crystal; space group; system; functional; lowest ω_opt(Γ) (< 0 if imaginary) [1/cm]
Al2Ti6O; P-3m1, No. 164; using the Ti6In2O cell parameters; DFT-r2SCAN; 93.54